Computed values

NbMo [Pm-3m, #221]
functional: r2SCAN
lattice constant a: 3.219 Å
density: 9.398 g/cm³
mean distance to the nearest neighbour: 2.788 Å
shortest distance between two atoms: 2.788 Å